Simulation summary

When the reaction C6H11O* + H* → C6H12O at a full inhibitor layer of 3-hexyne (bound by hexyne + H* → C6H11*; 2.7 per nm²) on amorphous WO₃ with 4.1 OH/nm² (model of the native oxide on W) (1.46 nm² cell) is calculated with r2SCAN+rVV10 (remark: one patch of a glass that a learned potential made), the Bader charge of the reacting W atom at the transition state is 3.10 e and the Bader charge of the reacting H atom at the transition state is 0.65 e.

We ran r2SCAN+rVV10 on the reaction O-[C3H9Si]* + Ir(MeCp)(chd) → O-Ir(chd)* + [C3H9Si]MeCp (Ir(MeCp)(chd) = (1,3-cyclohexadiene)(methylcyclopentadienyl)iridium) at a full inhibitor layer of (dimethylamino)trimethylsilane (bound by SiMe3(NMe2) + H* → SiC3H9* + C2H7N; 0.7 per nm²) on SiOCH, modeled as methylated amorphous SiO₂ with 2.8 Si-CH₃ and 1.4 OH per nm² (1.45 nm² cell) (remark: not checked against measurements; one patch of a glass that a learned potential made; the slab may have a lower form) and found that its reaction energy (from the separated reactants to the adsorbed products) is 2.45 eV and its reaction energy (from the separated reactants to the separated products) is 2.65 eV.

We ran r2SCAN+rVV10 on the reaction [C6H5N]H* + Rh(acac)3 → [C6H5N]Rh(acac)2* + Hacac (Rh(acac)3 = tris(acetylacetonato)rhodium) at a full inhibitor layer of aniline (bound by aniline → C6H6N* + ½ H2; 1.9 per nm²) on Ru (0001), bare (1.57 nm² cell) (remark: not checked against measurements) and found that its reaction energy (from the separated reactants to the adsorbed products) is 0.07 eV and its reaction energy (from the separated reactants to the separated products) is 0.75 eV.

When the reaction Ge-H* + Hf(NMe2)4 → Ge-NMe2* + HfH(NMe2)3 (Hf(NMe2)4 = tetrakis(dimethylamido)hafnium) on H/Ge(100)-(2×1) at one H per dimer atom (1.28 nm² cell, gas at 10 Pa) is calculated with transition-state theory on r2SCAN+rVV10 (remark: this method missed its lab check on sticking probabilities; a lower path may exist; with estimated vibrations), the log10 of the prefactor of the reaction from the adsorbed state in s⁻¹ (250 °C) is 12.6 and the log10 of the rate constant of the reaction from the adsorbed state in s⁻¹ (250 °C) is 2.5.

We ran transition-state theory on r2SCAN+rVV10 on the reaction O-H* + ZrCp(NMe2)3 → O-Zr(C5H5)(NMe2)2* + HNMe2 (ZrCp(NMe2)3 = (cyclopentadienyl)tris(dimethylamido)zirconium) at a full inhibitor layer of (dimethylamino)trimethylsilane (bound by SiMe3(NMe2) + H* → SiC3H9* + C2H7N; 2.5 per nm²) on a-HfO₂ (6.7 OH/nm²) (1.19 nm² cell, gas at 10 Pa) (remark: not checked against measurements; a surface atom is drawn up, over an unknown barrier; an unconfirmed saddle; one patch of a glass that a learned potential made; other bonds change too; with estimated vibrations) and found that its log10 of the net rate per site in s⁻¹, ignoring competing reactions (150 °C) is -21.5, its log10 of the net rate per site in s⁻¹, ignoring competing reactions (250 °C) is -18.4 and its log10 of the net rate per site in s⁻¹, ignoring competing reactions (350 °C) is -16.3.

We ran r2SCAN+rVV10 on the reaction [C4H9S]* + AlMe2(OiPr) → Me* + [C4H9S]AlMe(OiPr) (AlMe2(OiPr) = isopropoxodimethylaluminium) at a full inhibitor layer of butanethiol (bound by BuSH → C4H9S* + ½ H2; 6.1 per nm²), less one molecule per cell, on W (110), bare (1.48 nm² cell) (remark: not checked against measurements; from a constrained structure, not a true saddle; the reference layer relaxed to a lower form) and found that its transition-state energy (relative to the separated reactants) is 0.25 eV and its activation barrier (from the adsorbed state) is 0.82 eV.

We ran transition-state theory on HSE06-D3(BJ)//r2SCAN+rVV10 on the reaction [C4H12NSi]* + Ru(tmm)(CO)3 → [C4H12NSi]Ru(tmm)(CO)2* + CO (Ru(tmm)(CO)3 = tricarbonyl(trimethylenemethane)ruthenium) at a full inhibitor layer of bis(dimethylamino)dimethylsilane (bound by SiMe2(NMe2)2 + H* → SiC4H12N* + C2H7N; 2.0 per nm²) on amorphous MoO₃ slab with a surface OH density of 4.1 per nm², modeling the native oxide on molybdenum (1.46 nm² cell, gas at 10 Pa) (remark: not checked against measurements; an unconfirmed saddle; one patch of a glass that a learned potential made; with estimated vibrations) and found that its log10 of the net rate per site in s⁻¹, ignoring competing reactions (150 °C) is -16.2, its log10 of the net rate per site in s⁻¹, ignoring competing reactions (250 °C) is -13.2 and its log10 of the net rate per site in s⁻¹, ignoring competing reactions (350 °C) is -11.2.

When the reaction Ru(EtCp)2 → Ru(EtCp)* + EtCp* (Ru(EtCp)2 = bis(ethylcyclopentadienyl)ruthenium) at a full inhibitor layer of imidazole (bound by imidazole → C3H3N2* + ½ H2; 6.1 per nm²), less one molecule per cell, on Cu (111), bare (1.48 nm² cell) is calculated with r2SCAN+rVV10 (remark: not checked against measurements; a surface atom is drawn up, over an unknown barrier; from a constrained structure, not a true saddle; its electronic state is in doubt), the transition-state energy (relative to the separated reactants) is 4.12 eV and the activation barrier (from the adsorbed state) is 4.90 eV.

When the reaction Mo(cht)(CO)2* + H2 → Mo(cht)(CO)(H2)* + CO on product state of Mo(cht)(CO)₃ → Mo(cht)(CO)₂* + CO on amorphous Ta₂O₅ with 4.7 OH per nm² (1.27 nm² cell) is calculated with ωB97M-V//r2SCAN+rVV10 (remark: not checked against measurements; one patch of a glass that a learned potential made; the slab has a lower form), the reaction energy (from the separated reactants to the adsorbed products) is 0.61 eV, the reaction energy (from the separated reactants to the separated products) is 1.03 eV and the desorption energy of the gaseous product is 0.42 eV.

We ran rev-vdW-DF2//r2SCAN+rVV10 on MoCl5 adsorbed on a full inhibitor layer of CF3C2H4SH (bound by CF3C2H4SH → C3H4SF3* + ½ H2; 5.6 per nm²) on pristine TiN(100) (1.78 nm² cell) (remark: not checked against measurements) and found that its molecular adsorption energy (negative if bound) is -0.29 eV.

We ran transition-state theory on rev-vdW-DF2//r2SCAN+rVV10 on the reaction Ru(dmbd)(CO)3 → C9H9O3Ru* + H* (by C-H scission, on the surface's metal atoms; Ru(dmbd)(CO)3 = tricarbonyl(2,3-dimethylbutadiene)ruthenium) on distorted bare cubic TaN(100) surface (1.54 nm² cell, gas at 10 Pa) (remark: this method missed its lab check on sticking probabilities; a structure isn't fully relaxed; assumes that the H is carried off; includes a rearrangement of the surface; its electronic state is in doubt; other bonds change too; the adsorbed molecule has a nearly broken bond; the ideal slab's distortion is peculiar to this cell; with estimated vibrations) and found that its log10 of the net rate per site in s⁻¹, ignoring competing reactions (150 °C) is 3.9, its log10 of the net rate per site in s⁻¹, ignoring competing reactions (250 °C) is 4.1, its log10 of the net rate per site in s⁻¹, ignoring competing reactions (350 °C) is 4.1 and its log10 of the net rate per site in s⁻¹, ignoring competing reactions (450 °C) is 4.1.

We ran transition-state theory on optB88-vdW//r2SCAN+rVV10 on tricarbonyl(trimethylenemethane)ruthenium adsorbed on a full inhibitor layer of aniline (bound by aniline → aniline*; 1.3 per nm²) on Ir (111), bare (1.59 nm² cell, gas at 10 Pa) (remark: not checked against measurements; with estimated vibrations) and found that its log10 of the equilibrium fractional coverage by the intact molecule, ignoring reactions (250 °C) is -6.8.

When the reaction O-H* + Ru(C6H6)(chd) → O-Ru(C6H6)(chd·H)* (Ru(C6H6)(chd) = (benzene)(1,3-cyclohexadiene)ruthenium) on hydroxylated monoclinic ZrO2(-111), with 4.5 bridging OH per nm² (1.33 nm² cell, gas at 10 Pa) is calculated with transition-state theory on ωB97M-V//r2SCAN+rVV10 (remark: r2SCAN+rVV10 missed its lab check on sticking probabilities; a lower path may exist; the product can fall back, so it assumes a further step that takes 1 s; the saddle may be that of another motion; with estimated vibrations), the log10 of the net rate per site in s⁻¹, ignoring competing reactions (150 °C) is -15.0, the log10 of the net rate per site in s⁻¹, ignoring competing reactions (250 °C) is -15.0, the log10 of the net rate per site in s⁻¹, ignoring competing reactions (350 °C) is -15.1 and the log10 of the net rate per site in s⁻¹, ignoring competing reactions (450 °C) is -15.1.

We ran r2SCAN+rVV10 on the reaction Hf(NMe2)4 → Hf(NMe2)3* + NMe2* (Hf(NMe2)4 = tetrakis(dimethylamido)hafnium) at a full inhibitor layer of pyridine (bound by pyridine → C5H4N* + ½ H2; 4.2 per nm²), less one molecule per cell, on bare Pt(111) (1.67 nm² cell) (remark: not checked against measurements) and found that its reaction energy (from the separated reactants to the adsorbed products) is 0.78 eV.

We ran RPBE//r2SCAN+rVV10 on the reaction Ru(EtCp)2 → C14H17Ru* + H* (by C-H scission, on the surface's metal atoms; Ru(EtCp)2 = bis(ethylcyclopentadienyl)ruthenium) on bare tetragonal W₂N(001) (β-Mo₂N structure type) (1.46 nm² cell) (remark: r2SCAN+rVV10 missed its lab check on barriers; crowded by its periodic images; its electronic state is in doubt; the adsorbed molecule has a nearly broken bond; the slab has a lower form) and found that its activation barrier (from the adsorbed state) is 0.18 eV.

When the reaction Hf(MeCp)2Me2 → Hf(MeCp)Me2* + MeCp* (Hf(MeCp)2Me2 = dimethylbis(methylcyclopentadienyl)hafnium) on Mo (110), bare (1.12 nm² cell) is calculated with RPBE//r2SCAN+rVV10 (remark: not checked against measurements), the reaction energy (from the separated reactants to the adsorbed products, with the surface annealed) is -0.11 eV.